Q: What does HSE06 give for C_Zn in sphalerite ZnTe?
A: The most positive stable charge is 2 e and the lowest stable charge state q is -3 e.